Simulation summary

* amorphous indium gallium zinc oxide with an atomic ratio of In:Ga:Zn = 1:4:1, O atom (bonded to 2 Ga and 1 Zn; 3.70 Å from the defect) at an O vacancy holding one H (charge +1; as H on metal; the missing O was bonded to 2 Ga and 1 Zn; nearest metals Ga at 1.9 Å, Ga at 1.9 Å, Zn at 2.3 Å, Zn at 3.6 Å and Zn at 3.7 Å): HSE06 on r²SCAN geometries (remark: such values missed their lab check; a learned potential made the glass) C_Q (e²qQ/h) of ¹⁷O 5.83 MHz
* ZnO (P63mc) with Mo on 1.39% of the Zn sites (5.9×10²⁰ cm⁻³), periodic array of neutral dopants, at the undoped r2SCAN lattice, site symmetry 3m, no spin-orbit coupling: r2SCAN (remark: the same calculation in HSE06 missed its lab check) electron optical effective mass 0.480 m_e, unscreened plasma frequency 1.84 eV
* alpha-Al2O3 (R-3c), Be on Al's site, charge +1, spin 1, about C1 symmetry, nucleus: Al with 6 O at 1.83 to 1.99 Å, 1.87 Å from the atom with the most spin: r²SCAN on HSE06 geometries (remark: the isotropic part lacks core polarization) ²⁷Al isotropic hyperfine coupling constant -12.3 MHz, ²⁷Al anisotropic hyperfine constant b (A∥ = a + 2b) 0.53 MHz
* the reaction SiH4* → SiH3* + H* on Si-terminated tetragonal MoSi2(112) precovered with 4.8 Cl per nm², 1.24 nm² cell: optB88-vdW//rev-vdW-DF2 (remark: the same calculation in rev-vdW-DF2 missed its lab check on clean surfaces' barriers; the saddle has no imaginary mode on a rigid slab; any barrier to entering the layer is left out) ETS relative to the gas-phase reactant 0.11 eV